Simulation summary

| Formula | Symmetry | Functional | Result |
|---|---|---|---|
| HfNiRhAu | Pmmm | DFT (r2SCAN) | 5d-projected electron count per Au site in the occupied bands 9.5; mean energy of the filled gold 5d states measured from the Fermi level -6.12 eV |
| La3PbO6 | R-3 | DFT (r2SCAN) | energy above the ground-state hull 45 meV/atom; cohesive energy 6.19 eV/atom; mass density 6.63 g cm⁻³; heat of formation with spin-orbit effects included -2.999 eV/atom |
| CoSbTe3 | Pnma | r²SCAN+rVV10 | EFG Vzz (Co) -2.02 ×10²¹ V/m²; Co-site field-gradient asymmetry parameter 0.60; absolute value of eQV_zz/h at the cobalt nucleus 20.5 MHz; highest ν_NQR(Co) 4.23 MHz; EFG Vzz (Sb) -14.9 ×10²¹ V/m²; Sb-site field-gradient asymmetry parameter 0.42 |
| InPd2Ti2Sb | I-42d | DFT (r2SCAN) | incompressibility 128 GPa |
| SnSb2Se5 | P1 | r²SCAN+rVV10 | incompressibility 12 GPa |
| AgGeS2 | Pmn21 | DFT (r2SCAN) | elastic constant C44 20.1 GPa; elastic constant C55 13.9 GPa; elastic constant C66 9.6 GPa |
| Ti2HfC2 | R-3m | DFT (r2SCAN) | lightness in the CIE L*a*b* color space 72; colour parameter a* 0.00; CIE 1976 b* coordinate 1; CIELAB chroma 1 |
| Ni4CaGe6 | I-42m | DFT (r2SCAN) | imaginary dielectric function ε2 (interband only) at 3 eV 17; imaginary dielectric function ε2 (interband only) at 5 eV 8.9 |